Computed values

formula	space group	system	theory	remark	result
magnesium aluminum oxide spinel	-	Pd atom occupying a Mg lattice site	DD-RSH-CAM	-	shortest Pd–O bond length, q = +3 1.85 Å; off-center displacement of Pd (charge state +3) 0.11 Å; shortest Pd–O bond length, q = +2 1.86 Å; off-center displacement of Pd (charge state +2) 0.12 Å; shortest Pd–O bond length, q = +1 1.98 Å; off-center displacement of Pd (charge state +1) 0.00 Å
YAG (Y3Al5O12)	Ia-3d	Pd on Y's site	HSE06	this charge state isn't settled	shortest Pd–O bond length, q = +3 1.95 Å; off-center displacement of Pd (charge state +3) 0.53 Å
tetragonal lead titanium oxide	-	Pd atom occupying a Pb lattice site	HSE06	this charge state isn't settled	shortest Pd–O bond length, q = 0 1.99 Å; off-center displacement of Pd (charge state 0) 1.40 Å; shortest Pd–O bond length, q = -1 2.13 Å; off-center displacement of Pd (charge state -1) 1.36 Å; shortest Pd–O bond length, q = -2 2.11 Å; off-center displacement of Pd (charge state -2) 1.50 Å
wurtzite BeO	P63mc	interstitial Pd	DD-RSH-CAM	-	shortest Pd–O bond length, q = +4 1.90 Å; shortest Pd–O bond length, q = +3 1.92 Å; shortest Pd–O bond length, q = +2 1.85 Å; shortest Pd–O bond length, q = +1 1.94 Å; shortest Pd–O bond length, q = 0 1.90 Å; shortest Pd–Be bond length, q = -2 1.99 Å